At the evGW@r2SCAN level, C12H14Cl2N2O8 (P-1) shows a calculated lowest direct band-gap energy E_dir of 7.184 eV. According to DFT-HSE06, UAgSi (P63/mmc) (remark: doubtful: it includes the strain energy of another functional's geometry) has an E_form of -0.18 eV/atom. At the DFT-PBEsol level, Li₅CuO₂Te (P4/mmm) shows a frequency of the lowest Γ-point optical mode (negative values denote imaginary frequencies) of 112.2 cm⁻¹. According to DFT-HSE06, HfTi₂Ga₄ intermetallic (Immm) (remark: without LO-TO splitting) has a maximum zone-center phonon frequency (no LO-TO splitting) of 290 cm⁻¹.